DFT results

r²SCAN run on Na2HgF4 in C2/m, (010) surface, 8.5 Å film finished: electron affinity = 3.85 eV
r2SCAN+rVV10 run on (101)-oriented Tl2MnCl2Br4 surface in I4/mmm, No. 139, 5.7 Å thick film finished: electron affinity = 5.90 eV
PBEsol run on Lu2O2Se in P-3m1, (11-20) surface, 5.6 Å film finished: electron affinity = 2.71 eV
PBEsol+D3(BJ) run on Cd2ZnS2Te in P3m1, (11-20) surface, 10.4 Å film finished: electron affinity = 4.23 eV